DFT results

Compound	Symmetry	expt.	Functional	Energy of formation [eV/atom]
Pb3Br7	C2/m	-	r2SCAN+rVV10	-0.9
CdP2H4	I-42d	-	r2SCAN+rVV10	-0.1
Mg7O6(OH)2	P-3m1	-	r²SCAN	-2.6
Ni4SnGe3	P21/m	-	r²SCAN	-0.2
strontium hexafluorotitanate	R-3	-	r²SCAN	-3.9
1T-germanium diiodide	-	formation enthalpy -88.002 kJ/mol (298 K)	HSE06+D3	-0.3
lead hydroxide	P-3m1	Pb(OH)2 (phase not stated): formation enthalpy -515.9 kJ/mol (298 K)	r2SCAN+rVV10	-1.1
Cu2Sn	P6_3/mmc	-	r2SCAN+rVV10	0.2
K2CuRhCl6	R-3	-	rev-vdW-DF2	-1.3
VMn	P4/nmm	-	GGA-PBE	-0.1
HfTa2C3	Immm	-	r²SCAN	-0.8
cubic potassium hexafluorosilicate	Fm-3m	formation enthalpy -2956 kJ/mol (298 K)	r²SCAN	-3.4
Ba3ClF5	R3m	-	r²SCAN	-3.9
Li7AlTa2O10	P-1	-	r²SCAN	-2.7
I-Cu2WS4	I-42m	-	r2SCAN+rVV10	-0.5
LaRhIn	P-62m	-	r²SCAN	-0.8
V3Zn2Ga2Al5	P4/mmm	-	r²SCAN	-0.3
titanium monosulfide	P6_3/mmc	formation enthalpy -271.96 kJ/mol (NiAs type, 298 K)	GGA-PBE	-1.4
lithium orthotantalate	P2/c	-	r2SCAN+rVV10	-2.7
BaCu2O2	I41/amd	-	r2SCAN+rVV10	-1.5
La2Rh3Bi	R-3m	-	r2SCAN+rVV10	-0.7
Ni9Bi3As8	R-3m	-	r²SCAN	-0.2
CsSbO3	R-3	-	vdW-DF3-opt2	-1.7
RhTaO4	I4_1md	-	r²SCAN	-2.2